Compound  Space group  Case  Method  Remark  ΔE_f [eV]  lab value
Zr3Ti2C5  C2/m, No. 12  neutral C vacancy defect (VC) (site 1 of 3), 30-atom cell, from the pure elements  DFT (PBE)  -  0.53  -
WGeSi  I4mm, No. 107  neutral Ge-on-Si antisite defect (GeSi), under -1% of biaxial strain in the (001) plane, 27-atom cell, from the pure elements  DFT (PBE)  -  0.61  -
cubic niobium-tin  -  neutral Sn vacancy defect (VSn), 32-atom cell, Sn-rich  DFT (PBEsol)  -  4.71  -
SnSiO4  Cmmm, No. 65  neutral O vacancy defect (VO) (3-fold site), under +0.8% of biaxial strain in the (001) plane ({001} on the underlying tetragonal axes), 24-atom cell, from the pure elements  DFT (PBEsol)  -  3.76  -
Mg2Zn5O7  R3m, No. 160  neutral O vacancy defect (VO) (site 1 of 7), 42-atom cell, from the pure elements  DFT (PBEsol)  -  5.32  -
cubic cesium hexabromostannate  -  neutral Sn vacancy defect (VSn), 36-atom cell, from the pure elements  DFT (PBEsol)  doubtful: the run may have ended in a false, metastable or unconverged electronic or spin state  6.62  -
In2AlSb2As  P3m1, No. 156  neutral In-on-Al antisite defect (InAl), 24-atom cell, from the pure elements  DFT (PBE)  doubtful: it includes the strain energy of another functional's geometry  0.41  -
6H-SiC  P63mc  neutral C-on-Si antisite (site 2 of 3), 48-atom cell, C-rich  DFT (PBEsol)  -  3.22  -
platinum (Pt)  Fm-3m, No. 225  neutral vacancy (VPt), 27-atom cell, from the pure elements  RPBE  doubtful: it includes the strain energy of another functional's geometry  0.52  Pt (Fm-3m): vacancy formation energy = 1.5 eV (approximate value)
Ba2BiTaO6  R-3, No. 148  neutral Ba vacancy defect (VBa), 40-atom cell, from the pure elements  DFT (PBE)  doubtful  6.28  -
TaNbAl6  C2/m  neutral Al vacancy (next to 8 Al, 2 Nb and 2 Ta), 24-atom cell, from the pure elements  DFT (PBEsol)  -  2.34  -
ZrNb3B8  P6/mmm, No. 191  neutral B vacancy defect (VB) (site 1 of 2), 24-atom cell, from the pure elements  r2SCAN meta-GGA  -  0.90  -
Bi2Te2Se  R-3m, No. 166  neutral Se-on-Bi antisite defect (SeBi), 35-atom cell, from the pure elements  PBE+D3(BJ)  -  1.59  -
Ge7Sn  P3m1  neutral Ge vacancy (site 3 of 7), 32-atom cell, Ge-rich  DFT (PBE)  doubtful: it includes the strain energy of another functional's geometry  0.77  -
W3Ge2Si4  Fmm2, No. 42  neutral Ge-on-Si antisite defect (GeSi) (next to 5 Si and 5 W), 27-atom cell, from the pure elements  DFT (PBEsol)  -  0.67  -
Na5ReO6  C2/m, No. 12  neutral Na vacancy defect (VNa) (site 3 of 3), 36-atom cell, from the pure elements  AM05  doubtful: it includes the strain energy of another functional's geometry  3.67  -
MgCd2O3  P-3m1, No. 164  neutral O vacancy defect (VO) (next to 3 Cd and 3 Mg), 24-atom cell, from the pure elements  revPBE+D3(BJ)  doubtful: it includes the strain energy of another functional's geometry  4.19  -
PtCuAl3  P3m1  neutral Pt vacancy, under +2% of biaxial strain in the (0001) plane, 45-atom cell, from the pure elements  r2SCAN meta-GGA  doubtful: it includes the strain energy of another functional's geometry  3.64  -
GeSi5N8  Pm  neutral N interstitial, 42-atom cell, from the pure elements  DFT (PBE)  -  5.25  -
Ga2S2Se  Cc, No. 9  neutral native Ga interstitial (Ga(i)), 30-atom cell, from the pure elements  rSCAN  doubtful: it includes the strain energy of another functional's geometry  2.42  -
Rb2WCl6  Fm-3m  neutral W vacancy, 36-atom cell, from the pure elements  LAK  doubtful: it includes the strain energy of another functional's geometry  2.40  -
TaWS2Se2  P3m1, No. 156  neutral Ta vacancy defect (VTa), 24-atom cell, from the pure elements  DFT-LDA  doubtful: it includes the strain energy of another functional's geometry  4.61  -
fluorite-type niobium dihydride  -  neutral Nb vacancy defect (VNb), 48-atom cell, Nb-rich  SevenNet-0 (machine-learned potential)  -  1.14  -
stishovite (silica)  -  neutral Si vacancy defect (VSi), 24-atom cell, O-rich  DFT (PBEsol)  doubtful: it includes the strain energy of another functional's geometry  5.63  -
WSeTe  -  neutral Se vacancy defect (VSe) in a sheet, 36-atom cell, from the pure elements  DFT (PBE)  doubtful: it includes the strain energy of another functional's geometry  2.77  -
KLiAgI3  Pmm2, No. 25  neutral Li vacancy defect (VLi), 24-atom cell, from the pure elements  DFT (PBEsol)  -  2.88  -
monoclinic sodium hydroxide  P2_1/m, No. 11  neutral H vacancy defect (VH), 24-atom cell, from the pure elements  DFT (PBE)  doubtful: it includes the strain energy of another functional's geometry  2.71  -
TaSiC2  R3m, No. 160  neutral C vacancy defect (VC) (next to 3 Si and 1 Ta), 28-atom cell, from the pure elements  PW91  doubtful: it includes the strain energy of another functional's geometry  1.43  -
TiTaCN  R3m, No. 160  neutral N-on-C antisite defect (NC), 28-atom cell, from the pure elements  rev-vdW-DF2  doubtful: it includes the strain energy of another functional's geometry  -1.36  -
SnPbSSe  R3m, No. 160  neutral Pb-on-S antisite defect (PbS), 28-atom cell, from the pure elements  DFT-LDA  doubtful: it includes the strain energy of another functional's geometry  2.79  -
SiGe  Cm, No. 8  neutral Si vacancy defect (VSi) (site 6 of 6), 36-atom cell, Ge-rich  PET-MAD-S 1.6 (machine-learned potential)  -  3.66  -
RuIr3O8  Cmmm, No. 65  neutral Ru-on-Ir antisite defect (RuIr) (site 1 of 2), 24-atom cell, from the pure elements  SCAN  doubtful: it includes the strain energy of another functional's geometry  -0.90  -